DFT results

tetragonal La2 Mo1 O6 (#121) | WC (remark: doubtful) | mean electron effective mass: 2.13 m_e